Calculated properties

Formula, Space group, Case, Functional, Remark, Result
Ni6ZrHf, P6_3/mmc, -, r²SCAN, -, net magnetic moment μ 0.0 Bohr magnetons per atom
TiNiSi, P-62m, -, r²SCAN, -, elastic shear modulus 109 GPa; elastic modulus 274 GPa
Hf15Y16Sb16, I-42m, spin-unpolarized, r²SCAN, -, mean atomic volume 25 A^3/atom
PtCu6O8, P-1, -, r²SCAN, -, bulk modulus B0 127 GPa
Nb4P2S21, C2, -, r2SCAN+rVV10, -, net magnetic moment μ 0.0 Bohr magnetons per atom
alpha-Sm2S3, Pnma, -, r²SCAN, 4f moments left out, net magnetic moment μ 0.0 Bohr magnetons per atom
Cd7Mg8AgTe16 (3 1 0) surface, Pm, -, r²SCAN, -, surface energy per unit area 0.3 J/m²
Hf2CuSi2PSe, P4/nmm, -, r2SCAN+rVV10, -, mean atomic volume 16 A^3/atom